Simulation summary

- Bi4As3S [Pm, No. 6]: r2SCAN, for the best-conducting or the mean polarisation (remark: above a zero of ε1 at 1.06 eV that is too damped to count) lowest plasmon energy ħω_p (highest-conductivity or averaged polarization) 16.66 eV
- Pd4GaSn [Pnma, No. 62]: r2SCAN ρ 10.60 g/cm3, formation energy ΔE_cp relative to the most competing phases 20 meV per atom, cohesive energy 4.32 eV per atom, total DOS at the Fermi energy 0.33 per eV per atom
- VRh2 [Cmcm, No. 63]: r2SCAN heat of formation -0.36 eV per atom
- Cd3ZnS4 [I-42m, No. 121]: Boltzmann equation in r2SCAN fractional contribution of intermode tunnelling to κ_ph at T = 300 K from the phonon Boltzmann equation in r2SCAN 0.97 %, κ_L,max/κ_L,min at 300 K (r2SCAN, BTE) 1.10, lowest directional κ_L at 300 K (r2SCAN, phonon BTE) 9.04 W/(m K), r2SCAN BTE mode-averaged phonon linewidth normalized by frequency at 300 K 0.85 %, lattice thermal conductivity (κ_xx + κ_yy + κ_zz)/3 at 300 K in r2SCAN 9.61 W/(m K)